Calculated properties

AgAuSrSnCl₆ [R3] | r²SCAN+D3(BJ) (remark: doubtful: the cell and its end members may not have kept one structure) | E_mix (ref. Ag₂SrSnCl₆ and Au₂SrSnCl₆, both R3): 3.692 meV per atom